We ran r²SCAN on barium hafnium fluoride (Ba₂HfF₈) in Cm, monoclinic and found that its effective hole mass along a direction 8° from the a axis is 8.9 m₀ and its mh* (8° from c*) is 29 m₀. We ran r²SCAN on TlInS₂-III in P6₃/mmc, hexagonal and found that its basal-plane hole effective mass is 2.2 m₀ and its effective mass of holes in the c direction is 0.16 m₀. We ran r²SCAN on γ-eucryptite (LiAlSiO4) in Pc and found that its effective hole mass along a direction 5° from the a axis is 4.5 m₀, its mh* (5° from c*) is 6.8 m₀ and its mh* (∥ b) is 14 m₀. We ran r²SCAN+rVV10 on Pb(AsF₆)F in P-1, triclinic and found that its hole effective mass at 5° from the normal to the bc plane is 3.2 m₀ and its effective mass of holes at an angle of 2° to [011] is 4.5 m₀. We ran r²SCAN on RbEuO2 in R-3m and found that its basal-plane hole effective mass is 1.4 m₀ and its effective mass of holes in the c direction is 27 m₀. When potassium rhenium oxide (KReO₄) in I4₁/a, tetragonal is calculated with r²SCAN, the basal-plane hole effective mass is 7.1 m₀ and the effective mass of holes in the c direction is 10 m₀. When Sr₆Au(CN₂)₂N₃ in P2₁2₁2, orthorhombic is calculated with r²SCAN, the effective mass of holes in the c direction is 3.3 m₀ and the effective hole mass parallel to a is 25 m₀. We ran r²SCAN on ReSi2O3(PO4)3 in P-1 and found that its mh* (2° from b) is 3.0 m₀ and its mh* (6° from c*) is 22 m₀. We ran r²SCAN+U on NaFe(SeO₄)₂ in C2/m, monoclinic and found that its mh* (∥ b) is 2.1 m₀, its effective mass of holes at an angle of 19° to [10−1] is 2.3 m₀ and its effective mass of holes at an angle of 11° to [101] is 30 m₀. We ran r²SCAN+rVV10 on Na₃SrEu₂BiSb₂ in Amm2, orthorhombic and found that its effective hole mass parallel to a is 0.88 m₀ and its effective mass of holes in the c direction is 7.6 m₀. We ran r²SCAN on radium scandium fluoride (RaScF₅) in Cmcm, orthorhombic and found that its effective mass of holes in the c direction is 0.79 m₀, its effective hole mass parallel to a is 23 m₀ and its mh* (∥ b) is 26 m₀. We ran r²SCAN on KNa₄CuO₂S in P4/mmm, tetragonal and found that its basal-plane hole effective mass is 16 m₀ and its effective mass of holes in the c direction is 6.8 m₀.